DFT results

compound & case & functional & remark & Bader charge of the reacting N atom at the transition state [e] & Bader charge of the reacting H atom at the transition state [e] & Bader charge of the reacting W atom at the transition state [e] & Bader charge of the reacting F atom at the transition state [e] \\
\hline
amorphous Si$_3$N$_4$ with surface densities of 4.3 NH$_2$ and 4.3 NH per nm² & reaction N-H* + WF6 → N-WF5* + HF at a full inhibitor layer of acetic acid (bound by AcOH + NH2* → C2H3O2* + NH3; 4.3 per nm²), lateral cell area: 1.16 nm² & r2SCAN+rVV10 & one patch of a glass that a learned potential made; the slab has a lower form & -1.97 & 0.64 & 3.35 & -0.72 \\